DFT results

- pseudomorphic Cu on Pt(110): PBEsol (remark: the same calculation in r2SCAN+rVV10 missed its lab check on wetting; two layers have merged into one denser, buckled layer) layer 3 addition energy per atom, relative to the equilibrium bulk metal -0.10 eV
- freestanding (1̄11)-oriented monoclinic ZrO₂ (P21/c) thin film with a thickness of 6 cation layers, bare, doped with 1 Ge for Zr per 44 Å² cell, dopants in the second cation layer: r2SCAN+rVV10 (remark: not checked against measurements) solution energy (rutile GeO₂ consumed, monoclinic ZrO₂ formed) 1.111 eV per Ge, ΔE_vac(doped) − ΔE_vac(undoped) with ΔE_vac taken as dopant-side face minus far face -0.08 eV
- a-InGaZnO₄ obtained at a quenching rate of 3 K ps⁻¹, O atom (bonded to 3 Ga and 1 Zn at 1.85 to 2.18 Å), defect-free, quenched sample 8: r2SCAN with semicore states (remark: such values missed their lab check; a learned potential made the glass) ¹⁷O QCC (C_Q) -2.41 MHz
- amorphous multicomponent oxide with In, Ga and Zn cations in a mole ratio of 1:3:2, Ga atom (with a share of the trapped electrons; neighbours O at 1.88, 1.90 and 1.94 Å; nearest metal Ga at 2.51 Å; 1.44 Å from the defect) at an O vacancy (charge 0; the missing O was bonded to 1 In and 3 Ga; nearest metals Ga at 1.4 Å, Ga at 1.5 Å, Ga at 2.4 Å, In at 2.4 Å and Ga at 3.2 Å): r2SCAN (remark: not checked against measurements; a learned potential made the glass; with the core hole its sign may differ) initial-state ΔBE(Ga 1s) vs. the Ga mean in the defect-free film 0.29 eV, Ga 1s binding energy shift in the initial-state approximation, relative to the same atom without the defect 0.15 eV
- molybdenum (Im3̄m), vacancy-assisted Na migration, on Mo's site, paired with a vacancy of Mo: r2SCAN QB(Na, TS) from Bader charge analysis 0.71 e, magnetic moment of Na at the transition state 0.0 μB, relaxation volume ΔV_rel at the transition state -3.8 Å3, minimum Na-Mo distance at the transition state 2.74 Å
- (110)-oriented germanium with hydrogen surface termination outside the reaction site, band of the bend of GeH bonded to three Ge (2 modes per cell) at the reacting site after the step SiH3* → SiH* + H2(g) (at two bonded surface atoms (Ge-SiH3 and Ge-H)), 1.4 nm² cell: rev-vdW-DF2 (remark: the product may have lower forms) harmonic vibrational frequency (intensity-weighted average) 542 cm^-1
- amorphous multicomponent oxide with In, Ga and Zn cations in a mole ratio of 2:2:1, O atom (bonded to 3 In and 1 Ga at 1.83 to 2.61 Å), defect-free, quenched sample 4: r2SCAN with semicore states (remark: such values missed their lab check; a learned potential made the glass; the sign means little, as η is near 1) ¹⁷O QCC (C_Q) -2.72 MHz
- cubic gallium(III) arsenide, F atom occupying an As lattice site (F(As)), charge +1, spin 1/2, about Cs symmetry, nucleus: As with 4 Ga at 2.45 Å, 6.19 Å from the atom with the most spin, mean of 2 alike: HSE06 (remark: this charge is never the stable one; the isotropic part lacks core polarization; in a test radical the isotropic part was over 25% off the all-electron value) smallest-magnitude principal value of the ⁷⁵As hyperfine tensor 35.9 MHz, ⁷⁵As hyperfine principal component A2 (ordered by magnitude) 36.9 MHz, principal HFCC A(⁷⁵As), greatest in magnitude 53.6 MHz
- bixbyite indium sesquioxide, Si–N defect pair (Si(In)–N(O)), charge +1, spin 1/2, on the In site with 6 O at a mean 2.19 Å, about C1 symmetry, nucleus: In with 1 N at 2.12 Å and 4 O at 2.17 to 2.22 Å, 2.12 Å from the atom with the most spin: HSE06 (remark: this charge is never the stable one; the isotropic part lacks core polarization) A(¹¹⁵In) principal value (smallest in magnitude) -253 MHz, intermediate-magnitude principal value of the ¹¹⁵In hyperfine tensor -259 MHz, largest-magnitude principal value of the ¹¹⁵In hyperfine tensor -267 MHz
- Si(OEt)4 adsorbed on α-cristobalite SiO2(101) with 4.9 single silanols per nm², coverage 0.61 per nm², intact: ωB97M-V//r2SCAN+rVV10 (remark: the same calculation in r2SCAN+rVV10 missed its lab check) energy of adsorption, negative when adsorption is favorable -1.35 eV
- In₃Mg (Pm3̄m): r2SCAN+SOC (remark: not checked against measurements) ballistic conductance per unit area across the (001) plane 0.758 ×10¹⁵ S/m², ballistic conductance per unit area across the (110) plane 0.773 ×10¹⁵ S/m², ballistic conductance per unit area across the (111) plane 0.755 ×10¹⁵ S/m², ballistic conductance per area, mean over all planes 0.765 ×10¹⁵ S/m²
- SiMe2(NMe2)2 adsorbed on bare β-Ga2O3(010), coverage 0.73 per nm², intact: rev-vdW-DF2//r2SCAN+rVV10 (remark: not checked against measurements; the surface is metastable, as it has a lower form; at best metastable, as a reacted form is lower in r2SCAN+rVV10) energy of adsorption, negative when adsorption is favorable -2.29 eV